Relaxed structures from a DFT study of interstitial F near the interface of amorphous Al2O3 on amorphous InGaZnO4

They can include metastable forms and reference structures, such as a clean host or a free molecule. Learned potentials proposed many of the starting structures, and made any amorphous part.

A periodic cell (Al104FGa40In40O316Zn40, charge -1), relaxed in HSE06:
541
Lattice="11 11 0 -11 11 0 0 0 25.6374" pbc="T T T"
O -3.448 9.445 0.209
O 7.557 9.458 0.231
O 0.242 9.9 0.205
O 0.26 20.892 0.239
Ga -2.705 3.744 0.295
Ga -2.714 14.75 0.276
In 2.561 3.919 0.475
In 2.55 14.951 0.456
O 5.675 7.179 0.626
Zn 3.54 11.552 0.647
O -5.328 7.169 0.658
Zn -4.098 11.215 0.658
Zn 6.889 11.23 0.657
Zn -7.467 11.504 0.677
In 3.545 7.506 1.04
In -1.614 9.058 1.03
Ga -5.359 16.281 1.046
O -2.079 16.343 1.026
O -2.055 5.33 1.068
In -0.069 6.116 1.15
In -7.465 7.482 1.1
O 1.365 7.701 1.1
Ga 5.658 16.281 1.091
In -0.095 17.13 1.096
O 1.358 18.691 1.091
In -1.607 20.067 1.059
O 3.794 5.389 1.234
O -5.181 14.203 1.163
O 5.836 14.227 1.174
O 3.806 16.367 1.304
O -1.907 13.663 1.55
O -1.906 2.681 1.589
Zn -0.003 2.858 1.621
O -7.689 9.768 1.592
O 3.316 9.814 1.551
O -7.933 13.192 1.639
O 3.075 13.213 1.596
Zn 0.008 13.88 1.643
O 0.386 0.929 1.74
O 0.375 11.941 1.699
Zn 1.442 9.642 1.8
Zn -9.57 9.581 1.867
O 0.915 15.518 2.09
O 0.899 4.46 2.193
O -5.225 11.282 2.306
O 5.776 11.312 2.311
O -2.234 10.566 2.438
O -1.363 7.525 2.507
O 8.809 10.548 2.491
O -1.334 18.518 2.517
Ga -5.245 13.095 2.566
Ga 5.803 13.133 2.591
O -4.704 16.535 2.835
O -4.679 5.538 2.889
Zn -2.608 5.795 2.915
Zn -2.618 16.827 2.89
O 4.231 7.712 3.039
Ga -0.659 11.268 3.043
O -6.785 7.64 3.122
Ga 10.382 11.242 3.112
In 4.236 9.898 3.435
Ga -8.168 13.006 3.437
Ga 2.817 13.019 3.392
Zn -2.211 13.803 3.437
Zn -2.126 2.842 3.501
O 0.382 9.713 3.463
In -6.769 9.832 3.479
O 0.414 20.682 3.568
O 1.045 6.702 3.709
O 1.138 17.749 3.67
O -3.898 13.021 3.847
O 7.193 13.046 3.78
Ga -0.273 7.966 3.94
O -6.417 13.665 3.91
O 4.566 13.674 3.888
Ga 1.334 15.851 3.89
Ga 1.322 4.865 3.981
Zn -6.003 15.652 4.033
Zn 4.868 15.688 4.037
Ga -0.24 18.905 3.984
In -3.662 10.874 4.119
In 7.342 10.941 4.12
O -8.123 11.327 4.094
O 2.888 11.356 4.113
O 1.485 13.939 4.133
O -1.832 15.517 4.102
O -1.712 4.555 4.225
In 5.97 7.34 4.176
Zn 2.863 7.11 4.277
In -5.036 7.289 4.302
O -4.976 9.335 4.326
O 1.638 3.002 4.368
O 6.004 9.392 4.352
O -0.946 12.426 4.435
Zn 2.861 18.134 4.445
O -0.882 1.417 4.499
O 3.2 5.175 4.578
O 3.111 16.165 4.748
O -3.197 17.822 4.904
O -3.14 6.901 5.006
Zn 1.56 10.225 5.017
O 2.906 8.855 5.082
Zn -9.352 10.202 5.131
O -7.941 8.892 5.22
O -2.263 10.064 5.454
O 8.675 10.054 5.494
Ga -5.284 13.348 5.521
O 6.089 15.237 5.54
Ga 5.53 13.458 5.584
Zn 0.042 13.93 5.562
O -4.807 15.175 5.612
O 0.548 15.825 5.57
Zn 0.141 2.869 5.675
O -0.41 8.101 5.73
O -0.508 18.9 5.778
O 0.822 4.894 5.908
In -2.743 5.013 5.921
O 6.414 11.908 5.899
In -2.773 15.816 5.879
O 4.996 6.96 6.042
O -4.531 11.756 5.957
O -5.958 6.889 6.182
In 2.755 3.997 6.366
In -1.344 11.611 6.425
In -2.516 19.152 6.433
In -2.386 8.251 6.547
In 9.779 11.455 6.505
O -6.827 13.349 6.627
Zn 0.25 6.554 6.727
O 0.735 10.787 6.695
O 3.984 13.5 6.663
O -1.716 13.778 6.73
In 2.489 15.299 6.673
O -10.255 10.649 6.782
Zn 0.017 17.286 6.758
In 3.811 8.413 6.889
O -1.235 2.53 7.051
In -7.086 8.366 7.084
Zn 2.628 12.062 7.098
O 1.497 2.475 7.18
O 1.288 13.566 7.154
Zn -5.349 5.366 7.321
O 4.072 10.494 7.268
O -1.978 17.178 7.315
Zn 5.485 5.653 7.36
O -1.656 6.342 7.379
Zn -8.156 11.987 7.422
O 1.7 7.767 7.612
In 6.335 10.858 7.646
O -3.532 4.347 7.69
O -6.893 10.431 7.662
O 1.905 18.849 7.675
O 7.008 8.846 7.772
In -4.726 10.864 7.814
O 3.969 4.619 7.929
O -3.915 8.889 7.859
Ga 0.802 9.385 7.922
F -3.792 15.351 7.947
O 1.087 16.264 8.05
O 8.423 11.384 8.148
Ga 0.924 20.333 8.099
O -2.524 11.415 8.159
O 4.032 15.588 8.197
In 8.109 13.519 8.485
Ga -6.468 13.911 8.52
O -4.856 12.937 8.627
O 6.073 12.904 8.619
In -2.811 13.499 8.564
Ga 4.398 13.74 8.593
O -0.85 9.118 8.709
In 0.241 3.07 8.787
O -0.763 20.076 8.834
In 0.326 14.418 8.882
Zn -2.549 5.498 8.994
O 4.166 8.408 8.976
O 3.287 12.243 9.1
Zn -2.539 16.62 9.109
O -4.867 5.992 9.243
O 6 6.215 9.232
O -6.569 8.182 9.172
Ga 3.819 10.31 9.164
Zn 1.912 17.607 9.21
O 1.924 9.915 9.35
O -7.713 12.711 9.303
O -8.974 10.009 9.436
O -1.599 3.803 9.614
Zn 2.289 7.635 9.56
Ga -7.129 9.882 9.638
O -0.131 12.383 9.567
O -1.632 14.913 9.592
O -0.09 1.214 9.67
In -4.524 8.038 9.66
In 6.28 8.261 9.658
O 5.643 10.445 9.765
O 1.674 4.016 9.925
O -5.355 10.484 9.99
In 9.397 10.897 9.985
In -1.555 10.971 10.005
Zn 1.582 11.74 10.063
Ga -0.949 7.935 10.177
Zn -9.333 11.69 10.173
O 1.788 14.812 10.249
Ga 4.716 16.241 10.184
O -2.596 7.062 10.257
O -6.252 14.595 10.331
O -2.684 18.163 10.302
Ga -0.971 18.93 10.316
Ga 4.833 5.414 10.429
O 0.566 6.984 10.438
O 4.608 14.366 10.443
O 0.388 17.773 10.543
Zn 6.121 12.3 10.557
Zn -4.907 12.413 10.561
O -2.901 12.53 10.602
O 8.081 12.465 10.595
O 3.331 6.524 10.749
O 3.199 17.312 10.662
Ga 2.981 3.023 10.926
O -1.229 9.402 11.337
Ga 3.011 13.957 11.363
O -1.23 20.425 11.428
In 1.292 5.335 11.579
In -1.78 2.831 11.668
O -7.511 9.4 11.701
O -8.79 12.544 11.746
Ga -6.765 7.488 11.804
O 2.22 12.352 11.761
In -1.79 13.85 11.76
In 1.278 16.272 11.766
O -5.549 5.923 11.9
O -5.045 8.434 11.932
O 3.392 9.39 11.904
Zn -3.44 6.237 11.97
Ga 4.255 7.594 12.024
O 5.916 8.578 11.963
Zn -3.388 17.326 12.047
O 5.525 6.032 12.085
O -0.054 3.752 12.17
O 2.964 4.263 12.325
Zn -5.788 10.341 12.26
O -5.74 12.269 12.259
O 5.262 12.266 12.274
O -0.076 14.715 12.341
O -2.837 4.498 12.412
O -2.872 15.537 12.408
Zn 4.98 10.388 12.451
O 2.905 15.195 12.689
O -0.857 12.081 12.796
O -0.82 1.175 12.864
Ga 1.016 1.353 13.087
Ga -1.19 8.926 13.123
Ga 0.965 12.252 13.089
O -2.671 7.728 13.221
Ga -1.163 19.981 13.216
Ga -8.632 9.142 13.255
O -2.672 18.795 13.287
Zn 4.354 4.906 13.412
O 0.556 8.249 13.441
Ga 2.281 9.118 13.366
Zn 4.472 15.951 13.375
O 3.336 18.422 13.406
O 3.273 7.353 13.534
O 0.598 19.31 13.456
O 0.733 5.563 13.689
Ga -4.294 8.412 13.741
Ga -5.057 13.072 13.706
Ga 5.973 13.061 13.736
O 0.617 16.621 13.747
Ga 6.704 8.479 13.784
O -3.201 13.2 13.783
Al 0.025 3.998 13.913
O -9.386 10.782 13.857
O 7.818 13.196 13.857
O -4.69 10.176 14.038
O 1.517 10.734 13.97
O -5.113 14.874 14.043
O 5.932 14.87 14.035
Al -3.191 4.059 14.079
O 6.256 10.222 14.101
Al 0.064 15 14.13
Al -3.229 15.071 14.069
O 1.039 2.646 14.369
O 1.005 13.518 14.372
O -1.49 9.928 14.612
Al 0.695 6.956 14.668
O 9.531 9.947 14.719
Al 0.669 18.034 14.701
In -1.68 12.063 14.793
In 9.33 12.061 14.831
O -1.484 3.893 14.861
O -1.561 14.811 14.883
O -3.5 16.596 15.042
O -3.498 5.578 15.052
O -7.828 9.25 15.055
O 3.127 9.23 15.133
O -5.227 7.604 15.207
O 5.751 7.616 15.219
O 4.149 5.698 15.347
Al -7.298 7.525 15.271
Al 3.672 7.51 15.342
O 4.162 16.714 15.307
O -5.664 12.446 15.374
O 5.33 12.468 15.404
O -0.765 7.214 15.604
Al -9.004 10.45 15.599
Al -4.789 10.921 15.636
Al 1.965 10.43 15.701
Al 6.197 10.948 15.705
O 2.041 17.806 15.728
O -0.762 18.261 15.687
Al -5.146 5.672 15.817
O 2.005 6.776 15.79
Al -5.147 16.671 15.806
O 3.094 3.411 15.866
O 3.091 14.413 15.866
Al 1.418 2.544 16.126
Al 2.508 5.062 16.14
Al -2.324 6.477 16.064
Al -1.136 8.952 16.055
Al 1.43 13.53 16.111
O 0.685 15.268 16.127
Al 2.488 16.067 16.065
Al -2.341 17.506 16.071
O -3.164 11.326 16.212
Al -1.139 19.988 16.221
O 7.831 11.319 16.253
O -8.746 12.003 16.297
O 2.262 12.002 16.336
O 0.557 20.656 16.348
O -0.449 1.89 16.447
O 0.729 4.276 16.413
O -2.771 8.228 16.383
O 8.187 8.24 16.389
O 0.482 9.648 16.404
Al -6.382 13.753 16.416
Al 4.603 13.765 16.446
O -0.467 12.87 16.485
Al -1.13 3.592 16.692
Al -1.186 14.562 16.689
O -5.427 9.745 16.772
O 5.541 9.757 16.808
O -5.234 15.09 16.768
O 5.755 15.104 16.79
Al -4.458 8.207 16.922
Al 6.503 8.205 16.933
O -2.056 5.142 17.219
O 8.09 13.815 17.236
O -2.07 16.143 17.208
O -7.008 7.679 17.281
O 3.994 7.673 17.308
O -2.921 13.807 17.269
O -4.334 6.384 17.361
O -4.352 17.375 17.363
Al -3.702 4.324 17.625
Al -3.716 15.327 17.628
O -8.212 10.183 17.702
O 2.734 10.159 17.706
Al -6.757 9.316 17.84
Al -3.097 12.144 17.776
Al 7.907 12.169 17.791
O 2.534 16.234 17.841
O 2.618 5.226 17.906
Al 4.204 9.319 17.857
O -6.681 12.925 17.926
O 4.297 12.936 17.956
Al 1.057 20.595 18.048
O 1.556 2.534 18.106
Al 0.993 9.573 18.116
Al -8.335 12.051 18.141
O 1.545 13.582 18.074
Al 2.636 12.053 18.167
Al 2.756 17.896 18.31
Al 2.768 6.893 18.355
O -0.836 20.092 18.417
O -0.694 3.488 18.535
Al 1.136 4.325 18.497
O -0.677 14.513 18.505
O 1.393 7.941 18.588
O -0.794 9.084 18.591
Al -0.112 12.789 18.638
Al 1.154 15.319 18.597
O 1.384 18.96 18.552
Al -0.092 1.787 18.686
O -4.261 8.489 18.707
O 6.721 8.485 18.716
O -4.505 11.52 18.65
O 6.492 11.545 18.657
O 9.341 11.809 18.748
O -10.132 11.173 18.843
O 0.876 11.209 18.835
O -1.672 11.801 18.754
O 0.107 5.753 18.859
O 0.114 16.755 18.853
Al -3.793 6.777 19.146
Al -3.799 17.778 19.143
Al -1.533 5.041 19.22
Al -1.543 16.058 19.193
Al -0.298 18.437 19.233
O -3.539 4.74 19.335
O -2.06 6.827 19.348
Al -0.302 7.427 19.282
O -3.539 15.753 19.334
O -2.056 17.849 19.308
Al -5.869 12.504 19.469
Al 5.119 12.504 19.489
O -6.435 9.345 19.633
O 4.553 9.355 19.638
Al 9.498 10.28 19.608
Al -1.519 10.296 19.66
Al -4.613 9.957 19.794
Al 6.384 9.967 19.789
O -7.643 11.885 19.881
O 3.344 11.873 19.903
O 3.464 17.748 19.93
O 3.478 6.761 19.971
O 1.84 4.265 20.306
O -5.05 6.389 20.349
O 1.868 15.255 20.317
O 5.958 6.389 20.362
O 0.445 12.916 20.444
O -5.009 13.8 20.446
O 0.446 1.881 20.473
O -3.005 10.16 20.509
O 8.012 10.151 20.476
O 5.982 13.806 20.457
Al -6.154 7.762 20.739
Al -10.024 11.168 20.721
Al 0.963 11.204 20.723
Al 4.858 7.768 20.75
O -8.912 9.747 20.848
O 2.043 9.753 20.838
Al -4.853 15.621 20.786
Al 6.152 15.625 20.784
O -1.224 4.698 20.947
Al -7.232 10.476 20.936
O -5.423 11.35 20.879
O 5.586 11.353 20.888
O -1.243 15.724 20.921
Al 2.937 5.463 21.029
O 0.106 7.458 21.007
Al 3.74 10.443 20.956
Al 2.943 16.48 21.032
O 0.111 18.481 20.961
O -0.545 21.312 21.049
O -0.567 10.38 21.092
Al 1.298 3.018 21.437
O -4.802 8.781 21.454
O 6.209 8.791 21.451
Al 1.293 14.015 21.452
O 4.36 4.553 21.618
O 4.366 15.577 21.623
Al 0.069 5.766 21.81
Al 1.656 8.167 21.763
Al -4.407 12.659 21.811
Al 6.597 12.671 21.814
Al 0.043 16.79 21.785
Al 1.665 19.161 21.758
O -7.387 8.215 22.008
O 3.619 8.299 21.997
O 1.841 6.286 22.147
Al -3.413 9.613 22.136
Al 7.598 9.628 22.113
O 1.811 17.276 22.126
O -2.746 13.34 22.233
O 8.259 13.343 22.244
O -3.818 4.852 22.299
O -3.821 15.848 22.299
Al -2.132 4.199 22.39
Al -2.131 15.202 22.373
O -10.012 11.419 22.533
O 0.995 11.465 22.53
O -8.328 13.433 22.474
O 2.677 13.47 22.49
O 0.459 3.98 22.632
O 0.409 14.975 22.605
O -7.14 10.926 22.745
O 3.86 10.95 22.749
Al -0.399 10.237 22.871
Al -6.876 14.344 22.893
Al 4.138 14.371 22.902
Al -0.4 21.212 22.855
O -1.951 9.065 22.986
O 9.051 9.071 22.972
O -4.015 11.098 23.003
O 7.002 11.108 23
O -1.219 5.928 23.078
O -5.407 13.382 23.112
O 5.602 13.398 23.118
O -1.23 16.949 23.058
O 0.753 8.85 23.262
Al -8.548 11.835 23.295
Al 2.459 11.866 23.297
O 0.754 19.826 23.261
O -5.972 6.436 23.613
O 5.022 6.466 23.558
Al -6.864 7.896 23.639
Al 4.137 7.93 23.62
Al -4.429 5.742 23.713
Al -5.658 10.821 23.723
Al 5.351 10.844 23.713
Al -4.441 16.756 23.697
Al -1.74 18.459 23.748
Al -1.733 7.448 23.75
Al -2.316 12.723 23.852
Al 8.69 12.707 23.86
O -1.686 3.529 24.189
O -3.428 7.146 24.192
O -5.646 9.115 24.236
O 5.356 9.139 24.236
O -1.021 11.532 24.162
O 9.984 11.513 24.168
O -1.701 14.542 24.177
O -3.436 18.159 24.178
Al 0.097 3.9 24.318
Al 0.088 14.917 24.3
O 2.813 8.047 24.743
O -6.965 14.45 24.66
O 4.053 14.483 24.666
O 2.824 19.035 24.769
O 2.126 11.528 24.948
Al 1.022 8.386 24.995
O -8.863 11.512 24.956
Al -5.305 13.631 25.006
Al 5.71 13.658 25.015
Al 1.036 19.384 25.002
O -4.32 4.589 25.091
O -4.351 15.597 25.079
O 0.974 5.104 25.224
O -0.747 7.646 25.212
Al -4.47 8.191 25.192
Al 6.542 8.215 25.184
O -5.821 11.795 25.209
O 5.19 11.818 25.199
O -3.517 12.956 25.155
O 7.496 12.954 25.17
O 0.979 16.141 25.157
O -0.761 18.668 25.21
O 0.578 2.541 25.329
O 0.569 13.569 25.317
Al 0.43 0.711 25.499
Al 0.419 11.74 25.476
